Calculated properties

crystal  space group  case  functional  remark  largest magnetic moment on any atom in GGA-RPBE [μB]
CaEr6Ir2Po2  Imm2, #44  compare: mixture  RPBE  4f moments left out  0.08